Computed values

Task: estimate the LDA result for Cr1 Cu5 in Cmmm (cell parameters taken from CrNi$_5$).
Answer: magnetic moment per atom 0.52 μB/atom